Calculated properties

Crystal & Symmetry & System & Method & Remark & Result \\
\hline
BaCuSeF & P4/nmm & Pm on Cu's site & r2SCAN with HSE06 band edges & - & unpaired electrons outside 4f shells (charge +2) 0.00; unpaired electrons outside 4f shells (charge +1) 1; unpaired electrons outside 4f shells (charge 0) 0.00; unpaired electrons outside 4f shells (charge -1) 1; unpaired electrons outside 4f shells (charge -2) 0.00 \\
Rb2Cu(H2P2O7)2·2H2O & P-1 & (001) surface, ending in O over H & r²SCAN & - & moment within spheres of topmost atoms (Cu) 0.75 μB \\
zinc-blende InP & F-43m & S on P's site next to interstitial H & HSE06 & - & metastable transition level above valence band (+2/+1) 1.19 eV; metastable transition level below conduction band (+2/+1) 0.16 eV; metastable transition level above valence band (+1/0) 0.48 eV; metastable transition level below conduction band (+1/0) 0.87 eV \\
rutile SnO$_{2}$ & - & cobalt at an interstitial site ($\mathrm{Co_{i}}$), in the growth environment that most promotes this defect & r2SCAN with HSE06 band edges & further charges may be stable & formation energy with Fermi level at valence band top (charge +4) -4.37 eV; formation energy with Fermi level at valence band top (charge +3) -4.56 eV; formation energy with Fermi level at valence band top (charge +2) -2.95 eV \\